At the ωB97M-V/C-PCM//B3LYP-D4 level, the aqueous cleavage of the Sc-N bond of ScF₂(H₂O)-NHSc(OH)₂(H₂O) (a cluster model of ScN) by H₂O₂ (keeping its O-O bond) (3 additional explicit water molecules, 1 M etchant, pathway in which the metal first binds the incoming group) (remark: this method missed its lab check; the metal has fewer neighbors than in many solids, so may react far more easily than its film; the metal may hold too few waters; ωB97M-V's barriers on metals are below measured ones; forms with a further bridge, which can be much lower, were left out) shows a ΔG‡ at 25 °C (maximum rise in G from the reactants or any prior minimum) of 52.3 kJ mol⁻¹ and a log₁₀(k_TST/s⁻¹) per bond (25 °C, [etchant] = 1 M) of 3.6.
According to PBE0-D3(BJ)/SMD//B3LYP-D4, the aqueous cleavage of the Si-O bond of Si(CH₃)(OH)₂-OSi(OH)₃ (a cluster model of a low-k organosilicate) by HO₂⁻ with its O-O bond intact (associative attack at 1 molar etchant, with 3 more water molecules included explicitly) (remark: this method missed its lab check) has a ΔG‡ at 25 °C (maximum rise in G from the reactants or any prior minimum) of 75.8 kJ mol⁻¹ and a log₁₀(k_TST/s⁻¹) per bond (25 °C, [etchant] = 1 M) of -0.5.
At the DLPNO-CCSD(T)/CBS//B3LYP-D4 plus ωB97M-V/SMD solvation level, the aqueous cleavage of the Si-N bond of Si(OH)3-NHSiH3 (a cluster model of silicon nitride) by HF (2 further explicit waters, etchant at 1 mol/L, associative path) (remark: this method missed its lab check; ωB97M-V's Si-N barriers are far below those from measured etch rates) shows a ΔG‡ at 25 °C (maximum rise in G from the reactants or any prior minimum) of 65.6 kJ mol⁻¹ and a log₁₀(k_TST/s⁻¹) per bond (25 °C, [etchant] = 1 M) of 1.3.
According to r2SCAN-D4/SMD//B3LYP-D4, Si–O bond cleavage in SiF₃-OSi(OH)F₂ (a cluster model of SiO₂) by HF₂⁻ in aqueous solution (3 additional explicit waters, etchant concentration 1 mol/L, associative mechanism, alternative to the lowest-energy path located) (remark: this method missed its lab check; rough, as a constrained structure stands in for a saddle) has a ΔG‡ at 25 °C (maximum rise in G from the reactants or any prior minimum) of 32.8 kJ mol⁻¹.
According to ωB97M-V/SMD//B3LYP-D4, Si-C bond cleavage of the SiF₃-CH₂Cl cluster by the HF₂⁻ anion in aqueous solution (pristine or plasma-exposed low-k film model) (associative attack at 1 molar etchant, with 3 more water molecules included explicitly) (remark: this method missed its lab check) has a ΔG‡ at 25 °C (maximum rise in G from the reactants or any prior minimum) of 85.8 kJ mol⁻¹, a log₁₀(k_TST/s⁻¹) per bond (25 °C, [etchant] = 1 M) of -2.2 and a log k2 (Eyring, per bond, k2 in M⁻¹ s⁻¹, 25 °C, infinite dilution) of 0.6.
At the ωB97M-V/C-PCM//B3LYP-D4 level, the aqueous oxidation of the Si-H bond of SiH(CH3)2-H (a cluster model of hydrogen-rich SiC or SiCO) by peracetic acid (single-step oxidation in 1 M etchant, 3 extra water molecules treated explicitly) (remark: this method missed its lab check; B3LYP-D4 and ωB97M-V disagree, so the saddle may be misplaced; probably too high, as this functional overestimates saddles with a long O-O bond) shows a ΔG‡ at 25 °C (maximum rise in G from the reactants or any prior minimum) of 144.1 kJ mol⁻¹ and a log₁₀(k_TST/s⁻¹) per bond (25 °C, [etchant] = 1 M) of -12.4.
According to r2SCAN-D4/SMD//B3LYP-D4, Si–Si bond rupture in aqueous medium with HF₂⁻ as the etching species (silicon represented by the cluster SiH(SiH₃)₂–SiH₃) (6 additional explicit waters, etchant concentration 1 mol/L, associative mechanism, alternative to the lowest-energy path located) (remark: this method missed its lab check) has a ΔG‡ at 25 °C (maximum rise in G from the reactants or any prior minimum) of 133.9 kJ mol⁻¹.
According to PBE0-D3(BJ)/SMD//B3LYP-D4, the rupture of the Si–N linkage upon OH⁻ attack on Si(OH)₃–NHSiH₃ (a molecular model of silicon nitride) in aqueous media (2 additional explicit waters, etchant concentration 1 mol/L, associative mechanism, alternative to the lowest-energy path located) (remark: this method missed its lab check; ωB97M-V's Si-N barriers are far below those from measured etch rates) has a ΔG‡ at 25 °C (maximum rise in G from the reactants or any prior minimum) of 61.0 kJ mol⁻¹.
At the PBE0-D3(BJ)/SMD//B3LYP-D4 level, HCl-induced rupture of the Zn–O bond of Zn(OH)(H₂O)₂–OSn(OH)₃ in aqueous medium (cluster representing an oxide of In, Ga, Zn or Sn, like IGZO or ITO) (with 3 extra waters treated explicitly, 1 mol L⁻¹ preassembled etchant, metal first coordinates the incoming group) (remark: this method missed its lab check; the metal has fewer neighbors than in many solids, so may react far more easily than its film; the metal may hold too few waters; ωB97M-V's barriers on metals are below measured ones; forms with a further bridge, which can be much lower, were left out) shows a ΔG‡ at 25 °C (maximum rise in G from the reactants or any prior minimum) of 28.9 kJ mol⁻¹ and a common logarithm of the transition-state theory (TST) rate per bond per second with 1 molar pre-associated etchant at 25 °C of 7.7.
According to r2SCAN-D4/SMD//B3LYP-D4, the aqueous cleavage of the Ge-Si bond of Ge(OH)F2-SiH3 (a cluster model of SiGe) by OH⁻ (3 further explicit waters, etchant at 1 mol/L, associative path) (remark: this method missed its lab check; ωB97M-V's barriers for Ge and SiGe are far above those from measured etch rates) has a ΔG‡ at 25 °C (maximum rise in G from the reactants or any prior minimum) of 145.9 kJ mol⁻¹ and a log₁₀(k_TST/s⁻¹) per bond (25 °C, [etchant] = 1 M) of -12.8.
At the PBE0-D3(BJ)/SMD//B3LYP-D4 level, NH₄⁺-assisted cleavage by F⁻ of the Ge–Si bond in a Ge(OH)₃-SiH₃ cluster representing SiGe in water (3 additional explicit water molecules, 1 M preassociated etchant, alternative associative pathway, not the lowest path found) (remark: this method missed its lab check; ωB97M-V's barriers for Ge and SiGe are far above those from measured etch rates) shows a ΔG‡ at 25 °C (maximum rise in G from the reactants or any prior minimum) of 143.5 kJ mol⁻¹.
At the LC-ωPBE-D3(BJ)/SMD//B3LYP-D4 level, the aqueous cleavage of the Si-O bond of Si(CH2Cl)(CH3)2-OSiH3 (a cluster model of a silylated oxide or low-k film) by OH⁻ (3 further explicit waters, etchant at 1 mol/L, associative path) (remark: this method missed its lab check) shows a ΔG‡ at 25 °C (maximum rise in G from the reactants or any prior minimum) of 73.5 kJ mol⁻¹ and a log₁₀(k_TST/s⁻¹) per bond (25 °C, [etchant] = 1 M) of -0.1.
At the PBE0-D3(BJ)/SMD//B3LYP-D4 level, aqueous Si–N hydrolysis of the Si(OH)₃-NHSiH₃ cluster model of SiN_x with water as the attacking species (pure water, 2 explicit water molecules added, associative alternative to the lowest pathway identified) (remark: this method missed its lab check; ωB97M-V's Si-N barriers are far below those from measured etch rates) shows a ΔG‡ at 25 °C (maximum rise in G from the reactants or any prior minimum) of 96.1 kJ mol⁻¹.
At the ωB97M-V/C-PCM//B3LYP-D4 level, Si–O bond cleavage in Si(OSiH₃)₂F-OSiH₃ (SiO₂ cluster model) by acetic acid in aqueous solution (associative attack at 1 molar etchant, with 3 more water molecules included explicitly) (remark: this method missed its lab check) shows a ΔG‡ at 25 °C (maximum rise in G from the reactants or any prior minimum) of 80.7 kJ mol⁻¹ and a log₁₀(k_TST/s⁻¹) per bond (25 °C, [etchant] = 1 M) of -1.4.
According to DLPNO-CCSD(T)/CBS//B3LYP-D4 plus ωB97M-V/SMD solvation, the aqueous cleavage of the Si-Si bond of Si(SiH3)(OH)2-SiH3 (a cluster model of silicon) by HF (4 further explicit waters, etchant at 1 mol/L, an alternative to the lowest path found, associative path) (remark: this method missed its lab check) has a ΔG‡ at 25 °C (maximum rise in G from the reactants or any prior minimum) of 84.1 kJ mol⁻¹.
At the ωB97M-V/C-PCM//B3LYP-D4 level, the aqueous cleavage of the Zn-O bond of Zn(OH)(H2O)2-OSn(OH)3 (a cluster model of an oxide of In, Ga, Zn or Sn, such as IGZO or ITO) by water (hydrolysis in pure H₂O, 3 explicit waters in addition to the reactants) (remark: this method missed its lab check; the metal has fewer neighbors than in many solids, so may react far more easily than its film; the metal may hold too few waters; ωB97M-V's barriers on metals are below measured ones; forms with a further bridge, which can be much lower, were left out) shows a ΔG‡ at 25 °C (maximum rise in G from the reactants or any prior minimum) of 39.4 kJ mol⁻¹ and a log10 of the Eyring rate constant per bond (s⁻¹) in pure water at 25 °C of 5.9.
According to PBE0-D3(BJ)/SMD//B3LYP-D4, the aqueous cleavage of the Si-C bond of SiF3-CH2Si(OH)3 (a cluster model of SiC or SiCO) by OH⁻ (3 further explicit waters, etchant at 1 mol/L, associative path) (remark: this method missed its lab check) has a Δ‡G at 25 °C (greatest increase from the reactants or any preceding local minimum, counting those off the path) of 137.3 kJ mol⁻¹ and a log₁₀(k_TST/s⁻¹) per bond (25 °C, [etchant] = 1 M) of -11.3.
At the ωB97M-V/SMD//B3LYP-D4 level, the aqueous oxidation of the Si-H bond of SiH(CH3)2-H (a cluster model of hydrogen-rich SiC or SiCO) by HO2⁻ (3 further explicit waters, etchant at 1 mol/L, one-step oxidation) (remark: this method missed its lab check) shows a ΔG‡ at 25 °C (maximum rise in G from the reactants or any prior minimum) of 90.6 kJ mol⁻¹, a log₁₀(k_TST/s⁻¹) per bond (25 °C, [etchant] = 1 M) of -3.1 and a log k2 (Eyring, per bond, k2 in M⁻¹ s⁻¹, 25 °C, infinite dilution) of -3.1.
According to ωB97M-V/SMD//B3LYP-D4, the aqueous hydrolysis of the silicon model compound SiH(SiH₃)₂-SiH₃ at the Si-Si bond (direct reaction in pure water with 4 more waters included explicitly, no intermediate adduct) (remark: this method missed its lab check) has a ΔG‡ at 25 °C (maximum rise in G from the reactants or any prior minimum) of 147.0 kJ mol⁻¹ and a log10 of the Eyring rate constant per bond (s⁻¹) in pure water at 25 °C of -13.0.
According to ωB97M-V/SMD//B3LYP-D4, aqueous Si-O bond rupture in the Si(NH₂)₂(OH)-OSiH₃ cluster model of Si oxynitride with H₃PO₄ and H₃O⁺ as co-reactants (3 additional explicit water molecules, 1 M preassociated etchant, alternative associative pathway, not the lowest path found) (remark: this method missed its lab check; rough, as a constrained structure stands in for a saddle) has a ΔG‡ at 25 °C (maximum rise in G from the reactants or any prior minimum) of 45.6 kJ mol⁻¹.
At the r2SCAN-D4/SMD//B3LYP-D4 level, the breaking of the silicon–silicon bond in SiH₂(OH)-SiH₃ (a molecular model of silicon) by the F⁻ anion with the NH₄⁺ cation in water (3 additional explicit water molecules, 1 M preassociated etchant, alternative associative pathway, not the lowest path found) (remark: this method missed its lab check) shows a ΔG‡ at 25 °C (maximum rise in G from the reactants or any prior minimum) of 65.1 kJ mol⁻¹.
At the r2SCAN-D4/SMD//B3LYP-D4 level, the aqueous cleavage of the Zn-O bond of Zn(OH)(H2O)2-OZn(OH)(H2O)2 (a cluster model of an oxide of In, Ga, Zn or Sn, such as IGZO or ITO) by two HF (with 3 extra waters treated explicitly, 1 mol L⁻¹ preassembled etchant, metal first coordinates the incoming group) (remark: this method missed its lab check; the metal has fewer neighbors than in many solids, so may react far more easily than its film; the metal may hold too few waters; ωB97M-V's barriers on metals are below measured ones; forms with a further bridge, which can be much lower, were left out) shows a ΔG‡ at 25 °C (maximum rise in G from the reactants or any prior minimum) of 37.6 kJ mol⁻¹ and a common logarithm of the transition-state theory (TST) rate per bond per second with 1 molar pre-associated etchant at 25 °C of 6.2.
According to r2SCAN-D4/SMD//B3LYP-D4, the aqueous cleavage of the Ge-O bond of Ge(OH)3-OGe(OH)3 (a cluster model of GeO2) by water (2 further explicit waters, in pure water, associative path) (remark: this method missed its lab check) has a ΔG‡ at 25 °C (maximum rise in G from the reactants or any prior minimum) of 44.4 kJ mol⁻¹ and a log10 of the Eyring rate constant per bond (s⁻¹) in pure water at 25 °C of 5.0.
At the ωB97M-V/C-PCM//B3LYP-D4 level, aqueous-phase Si–Cl cleavage through HF attack on a Si(SiH₃)₃–Cl cluster representing silicon after halogen etching (associative attack at 1 molar etchant, with 3 more water molecules included explicitly) (remark: this method missed its lab check; a lower path may exist) shows a ΔG‡ at 25 °C (maximum rise in G from the reactants or any prior minimum) of 34.2 kJ mol⁻¹ and a log₁₀(k_TST/s⁻¹) per bond (25 °C, [etchant] = 1 M) of 6.8.